{"formula": "MgZnO2", "sg": "R-3m", "case": "+1.6% uniaxial strain along [0001]", "xc": "MACE-MPA-0 (machine-learned potential)", "energy relative to the unstrained cell [meV/atom]": 2.050, "uniaxial stress, positive in tension [GPa]": 4.146}
{"formula": "Al3As2Sb", "sg": "P3m1", "xc": "WC", "remark": "doubtful: it includes the strain energy of another functional's geometry", "formation energy [eV/atom]": -0.32}